formula & symmetry & method & formation energy [eV/atom] & experiment \\
\hline
aragonite-type BaCO3 & - & r2SCAN+rVV10 & -2.50 & formation enthalpy -1216 kJ/mol (298 K) \\
ZrB6 & Pm-3m, cubic & r²SCAN & -0.07 & - \\
KLiMgTe2 & I-4m2, tetragonal & HSEsol & -1.16 & - \\
SrInSiH & P3m1 & r2SCANh & -0.42 & - \\